Simulation summary

bare Cu(111), surface Cu atom (bonded to 9 Cu, and to Ta of the adsorbate; level with the adsorbate-free surface's top heavy atom) beside intact adsorbed TaF5, coverage 1.14 per nm² by PBEsol ΔSCF on r2SCAN+rVV10 geometries (remark: its lab check passed, but had no case like this) → core-level Cu 2p3/2 binding energy (from the Fermi level, calibrated to one measured line) 932.77 eV, core-level Cu 2p3/2 binding-energy shift (relative to the substrate's own line) -0.04 eV